Computed values

InSe, sheet
functional: PBE0@PBE
ionization potential: 6.81 eV